Computed values

crystal, space group, system, theory, remark, net reaction energy per atom removed [eV]
clean (10-10) facet of wurtzite-structure ZnO, -, "reaction Zn* + 2 Hacnac(g) → Zn vacancy holding 2 H + Zn(acnac)2(g) (acnac = 4-iminopent-2-en-2-olate) at a top Zn atom (originally bonded to 3 O), 1.34 nm² cell", ωB97M-V//r2SCAN+rVV10, r2SCAN+rVV10 missed its lab check on which materials etch, -0.84
five-coordinate site of GaF3(01-12), -, "reaction Ga* + 3 F* + 2 CH4(g) → Ga vacancy + GaF(CH3)2(g) + 2 HF(g) at a top Ga atom (originally bonded to 5 F), 2.01 nm² cell", r2SCAN+rVV10, this method missed its lab check on which materials etch, 6.38
β-ZrF4(100) with one added ZrF4 unit, -, "reaction Zr* + 4 F* + SiCl4(g) → ZrF3Cl(g) + SiFCl3(g) at the added Zr atom (originally bonded to 6 F), 1.54 nm² cell", rev-vdW-DF2//r2SCAN+rVV10, r2SCAN+rVV10 missed its lab check on which materials etch, 1.09
bulk solid phase of NiCl2, R-3m, etch reaction NiCl2(s) + 2 N2H4(g) → NiCl2(N2H4)2(g), ωB97M-V//r2SCAN+rVV10, only r2SCAN+rVV10 has a lab check's verdict; another spin state is close in energy, 0.09
adatom-bearing Ni(111), -, "reaction Ni* + 2 PF3(g) → Ni(PF3)2(g) at the added Ni atom (originally bonded to 3 Ni), 1.30 nm² cell", rev-vdW-DF2//r2SCAN+rVV10, not checked against measurements, -0.07
LaCl3(10-10), -, "reaction La* + 3 Cl* + 2 pyridine(g) → La vacancy + LaCl3(py)2(g) (py = pyridine) at a top La atom (originally bonded to 8 Cl), 1.96 nm² cell", HSE06-D3(BJ)//r2SCAN+rVV10, not checked against measurements, 2.59
amorphous Al2O3 surface with an F coverage of 7.2 nm⁻², -, "reaction Al* + 3 F* + 2 Ga(NMe2)3(g) → Al vacancy + AlF(NMe2)2(g) + 2 GaF(NMe2)2(g) at a top Al atom (originally bonded to 2 O and 2 F), 1.11 nm² cell", HSE06-D3(BJ)//r2SCAN+rVV10, "r2SCAN+rVV10 missed its lab check on which materials etch; one patch of a glass that a learned potential made; the surface is metastable, as it has a lower form", 3.73
α-phase AlF3(11-20), -, "reaction Al* + 3 F* + HNMe2(g) → Al vacancy + AlF2(NMe2)(g) + HF(g) at a top Al atom (originally bonded to 5 F), 1.39 nm² cell", rev-vdW-DF2//r2SCAN+rVV10, r2SCAN+rVV10 missed its lab check on which materials etch, 4.37
bulk solid phase of SnF4, I4/mmm, etch reaction SnF4(s) + 3 HCl(g) → SnFCl3(g) + 3 HF(g), rev-vdW-DF2//r2SCAN+rVV10, only r2SCAN+rVV10 has a lab check's verdict, 0.32
bulk CuCl2, C2/m, etch reaction CuCl2(s) + PMe3(g) → CuCl2(PMe3)(g), RPBE//r2SCAN+rVV10, only r2SCAN+rVV10 has a lab check's verdict, -0.82
bulk Cu, Fm-3m, etch reaction Cu(s) + HCl(g) + PEt3(g) → CuCl(PEt3)(g) + 0.5 H2(g), RPBE//r2SCAN+rVV10, only r2SCAN+rVV10 has a lab check's verdict, -0.59
fluorinated rutile SnO2(110) (9.3 F/nm²), -, "reaction Sn* + 4 F* + H2(g) → Sn vacancy + SnHF3(g) + HF(g) at a top Sn atom (originally bonded to 5 O and 1 F), 1.29 nm² cell", r2SCAN+rVV10, this method missed its lab check on which materials etch; sensitive to the slab's thickness, 6.09
AlOF in amorphous form, -, "reaction Al* + 3 F* + 2 CO(g) → Al vacancy + AlF3(CO)2(g) at a top Al atom (originally bonded to 4 F and 2 O), in a rebuilt form of the surface, 1.39 nm² cell", ωB97M-V//r2SCAN+rVV10, not checked against measurements; one site of one small amorphous model, 4.43
YF3(010), -, "reaction Y* + 3 F* + Ga(NMe2)3(g) → Y vacancy + YF2(NMe2)(g) + GaF(NMe2)2(g) at a top Y atom (originally bonded to 8 F), 1.66 nm² cell", ωB97M-V//r2SCAN+rVV10, r2SCAN+rVV10 missed its lab check on which materials etch, 7.37
"fluorinated (111) surface of cubic bixbyite In2O3, 3.4 F atoms/nm²", -, "reaction In* + 3 F* + 3 H2(g) → In vacancy + InH3(g) + 3 HF(g) at a top In atom (originally bonded to 3 O and 3 F), 1.78 nm² cell", rev-vdW-DF2//r2SCAN+rVV10, r2SCAN+rVV10 missed its lab check on which materials etch, 6.80
bulk ZnCl2, Pna21, etch reaction ZnCl2(s) + THF(g) → ZnCl2(THF)(g), rev-vdW-DF2//r2SCAN+rVV10, only r2SCAN+rVV10 has a lab check's verdict, 0.61